4H-SiC in P63mc, Ni on Si's site, 4H polytype, hexagonal (h) Si site, charge -2, 2 unpaired electrons, no free-carrier scattering, 1e20 defects/cm³ by PBEsol (partly with r2SCAN force constants) + T-matrix and Boltzmann transport (remark: the same calculation in r2SCAN missed its lab check on dopants that give free carriers; the defect's scattering is probably a little low; leaves out scattering by the defect's spin or reorientation; from a small supercell, whose images affect the defect strongly; the force constants are rough; sensitive to a small gap between the defect's levels) -> lattice thermal conductivity at 300 K (perpendicular to c) 73.2 W/(m K), lattice thermal conductivity at 300 K (along c) 71.3 W/(m K)